Simulation summary

* Pt2K4Te3Se (Cm): r²SCANh calculated band-gap energy 1.61 eV
* FeLuSi (P-62m): r²SCAN+SOC (remark: doubtful: it includes the strain energy of another functional's geometry) energy relative to the Pnma phase -40.46 meV per atom